- ZrP₂O₆F₂ (P-3m1): the study of doping limits (r2SCAN+rVV10, against HSE06's band edges) upper limit of the Fermi level under n-type doping, measured down from the CBM 1.17 eV, EF − EV at the p-type doping limit 1.31 eV